First-principles data

Crystal, Symmetry, Case, Method, Remark, Result
Cr4Ga, #87, -, PBEsol, -, average DOS within approximately ±0.4 eV of the Fermi level 0.690 states/eV per atom; highest Gamma-point phonon wavenumber of the calculated cell 344.2 1/cm
Zr2FeZn3, #166, -, r2SCAN, -, average DOS within approximately ±0.4 eV of the Fermi level 0.669 states/eV per atom; maximum site-projected spin moment 2.661 μ_B
HfZrPd3Ag, Imm2, -, LDA, -, average DOS within approximately ±0.4 eV of the Fermi level 0.438 states/eV per atom
In5AlN3P3, P3m1, -, LAK, -, average DOS within approximately ±0.4 eV of the Fermi level 0.046 states/eV per atom
Nb6Mo4CoRu, #139, -, r2SCAN+rVV10, -, average DOS within approximately ±0.4 eV of the Fermi level 0.668 states/eV per atom; spin polarisation of the electronic states near the Fermi level 10.22 %; maximum site-projected spin moment 1.652 μ_B
Au3Sn6BiSb2, #12, +0.75% strain applied along the [001] axis, HISS, -, average DOS within approximately ±0.4 eV of the Fermi level 0.376 states/eV per atom; strain energy Es 0.261 meV atom⁻¹; uniaxial normal stress (compression negative) 0.320 GPa
GeSb3, #166, -, PBEsol, doubtful, "average DOS within approximately ±0.4 eV of the Fermi level 0.395 states/eV per atom; mixing enthalpy (reference states: Sb and Ge, both in space group R-3m) 25.30 meV atom⁻¹"
Zr2Ag, #71, -, HSE06, -, average DOS within approximately ±0.4 eV of the Fermi level 0.459 states/eV per atom